Simulation summary

| crystal | case | method | remark | result |
|---|---|---|---|---|
| methyl-functionalized amorphous SiO₂ (model of SiOCH) with 2.8 Si-CH₃/nm² and 1.4 OH/nm² | reaction O-H* + HfCp(OMe)3 → O-Hf(OMe)3* + CpH (HfCp(OMe)3 = (cyclopentadienyl)trimethoxohafnium), surface cell area 1.45 nm² | optB88-vdW//r²SCAN+rVV10 | r2SCAN+rVV10 missed its lab check on barriers; one patch of a glass that a learned potential made; the slab may have a lower form | transition-state energy relative to the adsorbed state 0.89 eV; apparent activation energy relative to the separated reactants -0.35 eV |
| Si(100)-(2×1) with H-Si-Si-H surface dimers (one H per dimer atom) | reaction MoO2Cl2 → MoOCl2* + O*, surface cell area 1.18 nm² | optB88-vdW//r²SCAN+rVV10 | r2SCAN+rVV10 missed its lab check on barriers; a lower, reacted state exists; a spin crossing wasn't calculated; a structure isn't fully relaxed; the path was followed in a higher electronic state | transition-state energy relative to the adsorbed state 1.13 eV |
| Si₀.₅Ge₀.₅(100)-(2×1):H (one H per dimer atom) | etch step F2(g) → F (on the site's neighbour Ge) + F (on the site's neighbour Ge), with the surface's Ge-Ge parted (the first reaction of F2 near the Si-Ge back bond of (*Ge)(*GeH)(*Si)SiH), at a site with one Si that starts bonded to H at 1.49, Si at 2.36, Ge at 2.40 and Ge at 2.45 Å, 1.22 nm² cell | r²SCAN+rVV10 | this method missed its lab check on barriers; another bond may react more easily; no saddle was found; one random arrangement of the alloy | energy barrier measured from the path's initial state 0.00 eV |
| β-Si₃N₄(0001) surface with 6.0 NH₂ groups and 6.0 NH groups per nm² | etch step (*N)SnF3 + HF(g) → *NH + SnF4(g) (HF breaking the last Sn-N back bond; once the site has reacted with 2 HF; Sn in place of the reacting Si atom; the site also has a dative bond to *NH; the site also has a dative bond to *NH2), cell area 1.50 nm² | RPBE//r²SCAN+rVV10 | r2SCAN+rVV10 missed its lab check on barriers | ΔE‡ relative to the adsorbed reactants 1.25 eV; ETS (relative to separated reactants) 0.81 eV; reverse barrier height measured from the adsorbed product state 2.14 eV; overall barrier height (greatest energy of any state above any preceding one, desorption steps included) 1.25 eV |